According to PBEsol + Landauer transport, Sn at the symmetric Σ3 (111)[11̄0] tilt GB in body-centered cubic W (on W sites, solute coverage 2.87 atoms/nm²) (remark: the same calculation in r2SCAN missed its lab check on pure metals' clean boundaries; may not be converged) has a specific resistance added to the clean boundary's of 0.15 fΩ m², a specific resistance of 1.56 fΩ m², a mean electron reflection probability of 59.2 % and a Landauer conductance per area of 0.3791 ×10¹⁵ S/m².
According to LAK + Landauer transport, Cu impurity at the fcc Ir Σ9 (114)[11̄0] symmetric tilt GB (on Ir sites, solute coverage 0.8 atoms/nm²) (remark: the same calculation in r2SCAN missed its lab check on pure metals' clean boundaries; a lower structure may exist; may not be converged) has a specific resistance added to the clean boundary's of 0.014 fΩ m², a specific resistance of 0.584 fΩ m², a mean electron reflection probability of 54.0 % and a Landauer conductance per area of 0.9254 ×10¹⁵ S/m².